Simulation summary

According to r2SCAN+rVV10, C8H14N4OS in P-1, triclinic has an elastic tensor component C44 of 6.4 GPa, an elastic tensor component C55 of 8.7 GPa, an elastic tensor component C66 of 7.4 GPa, an elastic tensor component C14 of -0.1 GPa, an elastic tensor component C15 of -2.4 GPa and an elastic tensor component C16 of -2.8 GPa. At the DFT-r2SCAN level, Mg5Ag4Bi in P4/mmm, tetragonal shows an elastic tensor component C11 of 81.1 GPa, an elastic tensor component C12 of 56.6 GPa, an elastic tensor component C13 of 53.4 GPa, an elastic tensor component C33 of 74.3 GPa, an elastic tensor component C44 of 14.3 GPa and an elastic tensor component C66 of 41.1 GPa. According to r2SCAN+rVV10, BaSbBr in P21/m, monoclinic has an elastic tensor component C46 of -2.2 GPa. At the DFT-r2SCAN level, Ta4NbIn in C2/m, monoclinic shows an elastic tensor component C46 of -1.1 GPa. According to DFT-r2SCAN, SrSbO2Te in Cmcm, orthorhombic has an elastic tensor component C44 of 23.3 GPa, an elastic tensor component C55 of 3.7 GPa and an elastic tensor component C66 of 16.6 GPa. According to DFT-r2SCAN, CdZnSeS in R3m has an elastic tensor component C11 of 90.2 GPa, an elastic tensor component C12 of 41.5 GPa, an elastic tensor component C13 of 41.3 GPa, an elastic tensor component C33 of 117 GPa, an elastic tensor component C44 of 18.9 GPa and an elastic tensor component C14 of -8.4 GPa. At the DFT-r2SCAN level, La5Ag4Sn in P4/mmm, tetragonal shows an elastic tensor component C11 of 59.3 GPa, an elastic tensor component C12 of 50.4 GPa, an elastic tensor component C13 of 50.1 GPa, an elastic tensor component C33 of 68.9 GPa, an elastic tensor component C44 of 21.6 GPa and an elastic tensor component C66 of 19.6 GPa. According to r2SCAN+rVV10, indium monobismuthide (InBi) in P63mc, hexagonal has an elastic tensor component C11 of 61.5 GPa, an elastic tensor component C12 of 30.8 GPa, an elastic tensor component C13 of 21.5 GPa, an elastic tensor component C33 of 73.8 GPa and an elastic tensor component C44 of 13.3 GPa. At the r2SCAN+U level, Ca3Fe2Mo2O12 in P1 shows an elastic tensor component C24 of 1.8 GPa, an elastic tensor component C25 of -0.4 GPa, an elastic tensor component C26 of 8.3 GPa, an elastic tensor component C34 of 1.5 GPa, an elastic tensor component C35 of -3.4 GPa and an elastic tensor component C36 of 5.8 GPa. According to r2SCAN+rVV10, K2US3 in C2/m, monoclinic has an elastic tensor component C11 of 78.6 GPa, an elastic tensor component C12 of 26.7 GPa, an elastic tensor component C13 of 22.1 GPa, an elastic tensor component C22 of 78.3 GPa, an elastic tensor component C23 of 21.8 GPa and an elastic tensor component C33 of 60.5 GPa. According to r2SCAN+rVV10, Bi2Te2Se in P21/m, monoclinic has an elastic tensor component C11 of 60.3 GPa, an elastic tensor component C12 of 19.9 GPa, an elastic tensor component C13 of 27.1 GPa, an elastic tensor component C22 of 53.5 GPa, an elastic tensor component C23 of 27.9 GPa and an elastic tensor component C33 of 58.3 GPa. At the DFT-r2SCAN level, antiperovskite Ce3AlN in Pm-3m shows an elastic tensor component C11 of 116 GPa, an elastic tensor component C12 of 12.9 GPa and an elastic tensor component C44 of 44.8 GPa. According to DFT-r2SCAN, Sc2Pd2Al3 in C2/m has an elastic tensor component C11 of 154 GPa, an elastic tensor component C12 of 84.9 GPa, an elastic tensor component C13 of 79.8 GPa, an elastic tensor component C22 of 200 GPa, an elastic tensor component C23 of 89.1 GPa and an elastic tensor component C33 of 180 GPa. According to DFT-r2SCAN, Y3CoZn in P-1 has an elastic tensor component C44 of 26.0 GPa, an elastic tensor component C55 of 11.5 GPa, an elastic tensor component C66 of 25.8 GPa, an elastic tensor component C14 of 2.1 GPa, an elastic tensor component C15 of 9.1 GPa and an elastic tensor component C16 of 9.9 GPa. At the DFT-r2SCAN level, CaMg11Zn in C2/m, monoclinic shows an elastic tensor component C11 of 72.1 GPa, an elastic tensor component C12 of 20.9 GPa, an elastic tensor component C13 of 21.5 GPa, an elastic tensor component C22 of 71.3 GPa, an elastic tensor component C23 of 25.7 GPa and an elastic tensor component C33 of 68.5 GPa. At the r2SCAN+U level, Sr5Ti5O13 in P-1, triclinic shows an elastic tensor component C24 of -5.7 GPa, an elastic tensor component C25 of -3.8 GPa, an elastic tensor component C26 of 12.9 GPa, an elastic tensor component C34 of -12.7 GPa, an elastic tensor component C35 of -16.4 GPa and an elastic tensor component C36 of 7.7 GPa. At the DFT-r2SCAN level, Y3Mg2Sn in P-3m1, trigonal shows an elastic tensor component C11 of 111 GPa, an elastic tensor component C12 of 32.6 GPa, an elastic tensor component C13 of 17.5 GPa, an elastic tensor component C33 of 119 GPa, an elastic tensor component C44 of 26.3 GPa and an elastic tensor component C14 of 18.8 GPa. According to r2SCAN+U, V3O5F in P21, monoclinic has an elastic tensor component C44 of 118 GPa, an elastic tensor component C55 of 89.5 GPa, an elastic tensor component C66 of 135 GPa, an elastic tensor component C15 of 34.6 GPa, an elastic tensor component C25 of -8.4 GPa and an elastic tensor component C35 of 10.4 GPa. At the DFT-r2SCAN level, SrGeSeO6 in P-31c, trigonal shows an elastic tensor component C11 of 280 GPa, an elastic tensor component C12 of 111 GPa, an elastic tensor component C13 of 57.7 GPa, an elastic tensor component C33 of 150 GPa, an elastic tensor component C44 of 48.5 GPa and an elastic tensor component C15 of 23.4 GPa. According to DFT-r2SCAN, Ti2V2Zn in I4/mmm has an elastic tensor component C11 of 163 GPa, an elastic tensor component C12 of 86.4 GPa, an elastic tensor component C13 of 84.9 GPa, an elastic tensor component C33 of 156 GPa, an elastic tensor component C44 of 56.1 GPa and an elastic tensor component C66 of 67.3 GPa. According to DFT-r2SCAN, Y5RhAu4 in P4/mmm, tetragonal has an elastic tensor component C11 of 148 GPa, an elastic tensor component C12 of 73.9 GPa, an elastic tensor component C13 of 74.8 GPa, an elastic tensor component C33 of 147 GPa, an elastic tensor component C44 of 31.4 GPa and an elastic tensor component C66 of 35.3 GPa. According to r2SCAN+rVV10, C3H9N9O2 in P21, monoclinic has an elastic tensor component C46 of -0.9 GPa. At the r2SCAN+U level, V9O17 in P-1, triclinic shows an elastic tensor component C11 of 351 GPa, an elastic tensor component C12 of 156 GPa, an elastic tensor component C13 of 145 GPa, an elastic tensor component C22 of 393 GPa, an elastic tensor component C23 of 119 GPa and an elastic tensor component C33 of 354 GPa. According to r2SCAN+rVV10, Zn2(O2)F4 in C2/m has an elastic tensor component C11 of 14.9 GPa, an elastic tensor component C12 of 5.9 GPa, an elastic tensor component C13 of 8.5 GPa, an elastic tensor component C22 of 88.6 GPa, an elastic tensor component C23 of 32.7 GPa and an elastic tensor component C33 of 81.2 GPa.